{"formula": "low-density amorphous InGaZnO4 (5.53 g/cm³)", "case": "In atom (with a share of the trapped electrons; neighbours O at 2.15, 2.21 and 2.26 Å; nearest metal Zn at 3.05 Å; 1.56 Å from the defect) at an O vacancy (charge 0; the missing O was bonded to 2 In and 1 Zn; nearest metals In at 1.6 Å, In at 1.9 Å, Zn at 3.4 Å, Zn at 3.4 Å and Zn at 3.5 Å)", "xc": "LAK on r2SCAN geometries", "remark": "such values missed their lab check, which had only other elements; a learned potential made the glass", "C_Q (e²qQ/h) of ¹¹⁵In [MHz]": -336, "ηQ": 0.29}